Simulation summary

Compound, Symmetry, Case, Theory, Remark, Result
Cu2SiSe3, Cmc2_1, "(100) face, thickness t = 11.5 Å", HISS, -, computed smallest direct gap 2.650 eV
Y2ZrRh3, P-3m1, "(10-10) face, thickness t = 4.1 Å", HSE06 hybrid DFT, -, density of states N(E) averaged over approximately E_F ± 0.2 eV 0.764 states/eV per atom
CdZn2Se3, I-4m2, "neutral vacancy on the zinc sublattice (VZn), supercell of 30 atoms", v2-sregTM, -, computed largest energy gap near the Fermi level 1.369 eV; computed occupied-unoccupied gap 0.000 eV
ZrAg5, P4/mmm, "(110) face, thickness t = 4.1 Å", GGA-PBEsol, doubtful, density of states N(E) averaged over approximately E_F ± 0.2 eV 0.864 states/eV per atom
TaPd7, C2/m, -, HSE06 hybrid DFT, -, density of states N(E) averaged over approximately E_F ± 0.4 eV 0.306 states/eV per atom
monoclinic magnesium wolframate, -, "indium replacing tungsten (InW), substitution level 1/4", HSE06 hybrid DFT, doubtful: it includes the strain energy of another functional's geometry, substitution energy 9.6 eV
CsRb3C4O4, Amm2, -, HSE06 hybrid DFT, -, V/N 20 Å³/atom
LaAu3Ge, Cm, "(010) face, thickness t = 9.7 Å", GGA-PBEsol, -, nearest-neighbor distance averaged over all atoms 2.656 Å; film thickness measured between the outermost atomic centers 8.724 Å; minimum atomic pair distance r_min 2.440 Å